Task: estimate the hybrid DFT (HSE06) result for AuFr₅Br₄(100) (I4/mmm, #139) (10.3 Å film).
Answer: ionization potential 4.55 eV

Q: What does AM05 give for the point defect Si_C in Zr₂HfCN₂ (I4/mmm, #139) (1 in 5) (remark: doubtful: it includes the strain energy of another functional's geometry)?
A: The substitution energy is 3.48 eV.

Q: What does hybrid DFT (HSE06) give for the neutral point defect V_Am in americium(III) oxybromide (P4/nmm, #129) (24-atom cell)?
A: The net spin moment of the cell is 39 μB and the largest spin moment on one atom is 5.273 μB.

Q: What does HISS give for zircon-type ytterbium vanadate(110) (4.9 Å film)?
A: The electron affinity is 4.36 eV.

Task: estimate the DFT (r2SCAN) result for the neutral point defect V_Bi in BiCuBa₂O₆ (I4/mmm, #139) (40-atom cell, from the pure elements).
Answer: formation energy 7.84 eV

Task: estimate the DFT (r2SCAN) result for the neutral point defect V_Fr in PbFrCO₃F (P6̄m2, #187) (28-atom cell, from the pure elements).
Answer: formation energy 4.98 eV

Q: What does WC give for the (110) surface of KF (Pm-3m) (11.2 Å film)?
A: The surface energy is 0.36 J/m2.

Task: estimate the AM05 result for the point defect Si_Sb in Ca₃SbBr₃ (Pm3̄m, #221) (1 in 4) (remark: doubtful: it includes the strain energy of another functional's geometry).
Answer: substitution energy 2.37 eV